DFT results

defect chalcopyrite CdIn2Te4(101) surface was studied in r²SCAN+rVV10, where its E_surf equals 0.46 J/m². Within r2SCAN meta-GGA, the Y-Pd-Ga compound Y2Pd3Ga4 [Cmce] is found to have a bulk modulus K of 114 GPa. Within HSE06 hybrid DFT, strontium neodymium ruthenium oxide (Sr2NdRuO6) [C2/m] (remark: 4f levels left out) is found to have a calculated lowest direct bandgap of 2.58 eV. Within HSE06 hybrid DFT, NaOCN [R3m] is found to have a calculated band gap Eg of 5.98 eV.